{"compound": "bare Mo(110)", "system": "reaction Ru(cymene)(chd) → C16H21Ru* + H* (by C-H scission; Ru(cymene)(chd) = (1,3-cyclohexadiene)(p-cymene)ruthenium), 1.12 nm² cell", "method": "r²SCAN+rVV10", "remark": "crowded by its periodic images", "Bader charge of the reacting Mo atom at the transition state [e]": 0.36, "Bader charge of the reacting C atom at the transition state [e]": -0.04, "Bader charge of the reacting H atom at the transition state [e]": -0.29}
{"compound": "Cu2O(100) with 5.6 bridging OH per nm² (a model of copper's native oxide), carrying the product of O-H* + Mo(NMe2)4 → O-Mo(NMe2)3* + HNMe2", "system": "reaction Mo(NMe2)3* + H2 → MoH(NMe2)2* + HNMe2, 1.43 nm² cell", "method": "r²SCAN+rVV10", "remark": "its electronic state is in doubt", "Bader charge of the reacting Mo atom at the transition state [e]": 1.90, "Bader charge of the reacting N atom at the transition state [e]": -1.16}